Calculated properties

## monoclinic (P21/c) Hf0.5Zr0.5O2 with Ca on 3.12% of the cation sites and compensating vacancies on 1.56% of the O sites, clamped to the polar phase's (111) plane at +1% biaxial strain, in its own lowest orientation, one quasi-random Zr16Hf15CaO63 cell
r²SCAN+rVV10 results
effective coordination of Ca atoms: 5.8
mean bond length at Ca sites: 2.272 Å
effective coordination of Hf atoms: 6.6
mean bond length at Hf sites: 2.118 Å
effective coordination of Zr atoms: 6.6
mean bond length at Zr sites: 2.131 Å